DFT results

compound & system & theory & remark & Ē_f per adsorbate (θ = 11.2 nm⁻², zero of energy: H$_2$O(g), CH$_4$(g), H$_2$(g)) [eV] & Ē_f per adsorbate (θ = 12.0 nm⁻², zero of energy: H$_2$O(g), CH$_4$(g), H$_2$(g)) [eV] \\
\hline
an adlayer of HCOO on Rh(100) & 1.16 nm² cell & rev-vdW-DF2 & a forced packing, past saturation & 2.25 & 2.53 \\